Simulation summary

Cr2GaC (space group C2/m)
functional: PBEsol+DMFT
largest long-lived d-shell local moment in the paramagnetic state: 0.839 Bohr magnetons
instantaneous d-shell moment (maximum over sites): 2.130 Bohr magnetons
ratio of the quasiparticle effective mass to the band mass: 1.803